## gaseous GaH(NMe3), name: hydrido(trimethylamine)gallium
B2GP-PLYP-D3(BJ)//ωB97X-D3(BJ) results
remark: not checked against measurements
ionisation energy (vertical): 6.96 eV
IP_ad: 6.58 eV

## gaseous TaF4(NHMe), name: tetrafluoro(methylamido)tantalum
ωB97M-V//ωB97X-D3(BJ) results
remark: not checked against measurements
ionisation energy (vertical): 10.40 eV
IP_ad: 9.30 eV
vertical EA: 0.31 eV
adiabatic electron affinity (AEA): 0.80 eV
vertical photodetachment energy of the anion: 1.50 eV

## gaseous SnF, name: tin monofluoride
PBE0-D3(BJ)//ωB97X-D3(BJ) results
remark: not checked against measurements
ionisation energy (vertical): 7.34 eV
IP_ad: 7.29 eV
vertical EA: 1.09 eV
adiabatic electron affinity (AEA): 1.15 eV
vertical photodetachment energy of the anion: 1.21 eV

## gaseous SiH3Me, name: methylsilane
PBE0-D3(BJ)//ωB97X-D3(BJ) results
remark: not checked against measurements
ionisation energy (vertical): 11.53 eV
IP_ad: 10.33 eV

## gaseous PEt2, name: diethylphosphorus
r2SCAN-D4//ωB97X-D3(BJ) results
remark: not checked against measurements
ionisation energy (vertical): 8.05 eV
IP_ad: 7.46 eV
vertical EA: 0.48 eV
adiabatic electron affinity (AEA): 0.65 eV
vertical photodetachment energy of the anion: 0.70 eV

## gaseous InCp, name: (cyclopentadienyl)indium
ωB97M-V//ωB97X-D3(BJ) results
remark: not checked against measurements
ionisation energy (vertical): 8.43 eV
IP_ad: 7.81 eV

## gaseous P(SiH3)2, name: bis(silyl)phosphorus
PBE0-D3(BJ)//ωB97X-D3(BJ) results
remark: not checked against measurements
ionisation energy (vertical): 9.19 eV
adiabatic ionization potential with rearrangement of the cation: 7.41 eV
vertical EA: 1.99 eV
adiabatic electron affinity (AEA): 2.27 eV
vertical photodetachment energy of the anion: 2.48 eV

## gaseous RuI(CO)3, name: tricarbonyliodoruthenium
PBE0-D3(BJ)//ωB97X-D3(BJ) results
remark: not checked against measurements
ionisation energy (vertical): 8.46 eV
IP_ad: 7.86 eV
adiabatic electron affinity (AEA): 2.83 eV

## gaseous PtOCl, name: chlorooxoplatinum
PBE0-D3(BJ)//ωB97X-D3(BJ) results
remark: not checked against measurements; a ground state's spin is unsure
ionisation energy (vertical): 10.46 eV
IP_ad: 10.44 eV
vertical EA: 2.96 eV
adiabatic electron affinity (AEA): 3.48 eV

## gaseous Al(tBu)3, name: tris(tert-butyl)aluminium
r2SCAN-D4//ωB97X-D3(BJ) results
remark: this method's mean absolute error is over its lab check's limit
ionisation energy (vertical): 7.65 eV

## gaseous Al(iBu)Cl2, name: dichloro(isobutyl)aluminium
r2SCAN-D4//ωB97X-D3(BJ) results
remark: this method's mean absolute error is over its lab check's limit
ionisation energy (vertical): 9.75 eV

## gaseous HMe-amd, name: N,N'-dimethylacetamidine
r2SCAN-D4//ωB97X-D3(BJ) results
remark: this method's mean absolute error is over its lab check's limit
ionisation energy (vertical): 8.00 eV

## gaseous WF4, name: tungsten tetrafluoride
CCSD(T)//ωB97X-D3(BJ) results
remark: not checked against measurements
ionisation energy (vertical): 10.00 eV
IP_ad: 9.10 eV
vertical EA: 1.40 eV
adiabatic electron affinity (AEA): 2.05 eV
vertical photodetachment energy of the anion: 2.48 eV

## gaseous Zn(SMe)2, name: bis(methanethiolato)zinc
PBE0-D3(BJ)//ωB97X-D3(BJ) results
remark: not checked against measurements
ionisation energy (vertical): 8.58 eV
IP_ad: 8.39 eV
adiabatic electron affinity (AEA): 0.62 eV
vertical photodetachment energy of the anion: 1.62 eV

## gaseous As(NH2), name: amidoarsenic
ωB97M-V//ωB97X-D3(BJ) results
remark: not checked against measurements; a ground state's spin is unsure
ionisation energy (vertical): 7.77 eV
IP_ad: 7.44 eV
vertical EA: 0.65 eV
adiabatic electron affinity (AEA): 0.71 eV

## gaseous WHCl3, name: trichlorohydridotungsten
CCSD(T)//ωB97X-D3(BJ) results
remark: not checked against measurements
ionisation energy (vertical): 8.40 eV
IP_ad: 8.23 eV
vertical EA: 1.37 eV
adiabatic electron affinity (AEA): 1.90 eV
vertical photodetachment energy of the anion: 2.55 eV

## gaseous GeCl3(OH), name: trichloro(hydroxy)germane
CCSD(T)//ωB97X-D3(BJ) results
remark: not checked against measurements
ionisation energy (vertical): 12.03 eV
IP_ad: 11.33 eV
vertical EA: 0.21 eV
adiabatic electron affinity (AEA): 1.52 eV
vertical photodetachment energy of the anion: 3.41 eV

## gaseous Al(vinyl)2, name: divinylaluminium
r2SCAN-D4//ωB97X-D3(BJ) results
remark: not checked against measurements
ionisation energy (vertical): 7.25 eV
IP_ad: 6.38 eV
vertical EA: 0.56 eV
adiabatic electron affinity (AEA): 0.96 eV
vertical photodetachment energy of the anion: 1.26 eV

## gaseous Zn(acac), name: (acetylacetonato)zinc
PBE0-D3(BJ)//ωB97X-D3(BJ) results
remark: not checked against measurements
ionisation energy (vertical): 7.42 eV
IP_ad: 6.82 eV
vertical EA: 0.73 eV
adiabatic electron affinity (AEA): 1.31 eV
vertical photodetachment energy of the anion: 2.28 eV

## gaseous Mo(NtBu)2Me2, name: bis(tert-butylimido)dimethylmolybdenum
r2SCAN-D4//ωB97X-D3(BJ) results
remark: not checked against measurements
ionisation energy (vertical): 7.79 eV
IP_ad: 7.37 eV
vertical EA: 0.08 eV
adiabatic electron affinity (AEA): 0.72 eV
vertical photodetachment energy of the anion: 1.19 eV

## gaseous ZnEt(OiPr), name: ethyl(isopropoxo)zinc
B2GP-PLYP-D3(BJ)//ωB97X-D3(BJ) results
remark: not checked against measurements
ionisation energy (vertical): 9.23 eV
IP_ad: 8.82 eV

## gaseous GaMe2(nBu), name: butyldimethylgallium
r2SCAN-D4//ωB97X-D3(BJ) results
remark: this method's mean absolute error is over its lab check's limit
ionisation energy (vertical): 8.53 eV

## gaseous ZnMe2, name: dimethylzinc
r2SCAN-D4//ωB97X-D3(BJ) results
remark: this method's mean absolute error is over its lab check's limit
ionisation energy (vertical): 9.19 eV

## gaseous Ti(MeCp)Br3, name: tribromo(methylcyclopentadienyl)titanium
B2GP-PLYP-D3(BJ)//ωB97X-D3(BJ) results
remark: not checked against measurements
ionisation energy (vertical): 9.06 eV
IP_ad: 8.79 eV
vertical EA: 1.48 eV
adiabatic electron affinity (AEA): 1.93 eV
vertical photodetachment energy of the anion: 2.14 eV